Computed values

| formula | space group | case | functional | result |
|---|---|---|---|---|
| In5Ag4 | C2/m | - | DFT (PBEsol) | average DOS within approximately ±0.2 eV of the Fermi level 0.338 states/eV per atom |
| Ir5Cr | - | (10-10)-oriented film, thickness ≈ 12 Å, indexed as {11-20} in the underlying hexagonal cell, Co substituted for the outermost Ir | DFT (r2SCAN) | spin polarization ratio near the Fermi energy -2.57 %; maximum atom-resolved spin moment 2.625 μ_B |